With r²SCAN, we obtain for Rh2PdZn3 [P4/mmm] ((100) biaxial strain, ε_∥ = +1%, ε_⊥ = 0) a mean distance to the nearest neighbour of 2.598 Å, a shortest distance from Pd to its first shell of neighbours of 2.652 Å and a longest distance from Pd to its first shell of neighbours of 2.652 Å.
With r²SCAN, we obtain for TaPd5 [Cmmm] ((010) biaxial strain, ε_∥ = +2.4%, ε_⊥ = 0) a mean distance to the nearest neighbour of 2.743 Å, a shortest distance from Ta to its first shell of neighbours of 2.731 Å and a longest distance from Ta to its first shell of neighbours of 2.865 Å.